We ran DFT (r2SCAN) on Mg2Zn6SeS3Te4 (Fmm2) (remark: doubtful) and found that its mh* (harmonic average over directions) is 0.384 m_0. When a sheet of ScBi2SbTe6 (Pm) (1 layer) is calculated with r2SCAN+D3(BJ), the mh* (harmonic average over directions) is 0.573 m_0. When Mo2SSe2Te (Cm) is calculated with r2SCAN+D3(BJ), the mh* (harmonic average over directions) is 1.062 m_0. When Hf3ZrSe8 (P1) is calculated with rev-vdW-DF2, the mh* (harmonic average over directions) is 0.269 m_0. When Zn5S2SeTe2 (R3m) is calculated with N12, the mh* (harmonic average over directions) is 0.262 m_0. When BiInS3 (Pnma) is calculated with HISS (remark: doubtful), the mh* (harmonic average over directions) is 1.039 m_0. We ran DFT-PBEsol on PtIBrCl (C2) (remark: doubtful) and found that its mh* (harmonic average over directions) is 2.813 m_0. When Ba4Cu4TeSSe4 (P-1) is calculated with DFT-PBEsol (remark: doubtful: it relaxed to a cell whose proportions differ from the given one's by over 8%), the mh* (harmonic average over directions) is 0.459 m_0 and the Ba2Cu2SSe2–Ba2Cu2TeSe2 mixing energy (C2/m endmembers as reference) is 19.54 meV atom⁻¹. We ran DFT-PBEsol on Zr2HfSiO8 (I-4) and found that its mh* (harmonic average over directions) is 2.041 m_0, its maximum zone-centre phonon frequency ω_max of the modelled cell is 833.4 cm⁻¹, its ZrHfO4–ZrSiO4 mixing energy (I41/a endmembers as reference) is -0.894 meV atom⁻¹, its VRH shear modulus G is 36.70 GPa, its VRH Young's modulus is 104.5 GPa and its Voigt-Reuss-Hill Poisson ratio ν_VRH is 0.424. When Ga2Al2PSb2As (Pmm2) is calculated with hybrid DFT (HSE06), the mh* (harmonic average over directions) is 0.185 m_0 and the Ga2Al2PAs3–Ga2Al2PSb3 mixing energy (Pmm2 endmembers as reference) is 28.66 meV atom⁻¹. When Cu4Si2SeS5 (Cm) is calculated with hybrid DFT (HSE06), the mh* (harmonic average over directions) is 0.720 m_0 and the Cu2SiS3–Cu2SiSe3 mixing energy (Cmc21 endmembers as reference) is 1.144 meV atom⁻¹. When In2AlPSb2 (I-4m2) is calculated with DFT-PBEsol (remark: doubtful: the gap is so narrow that the bands may be inverted), the mh* (harmonic average over directions) is 0.059 m_0.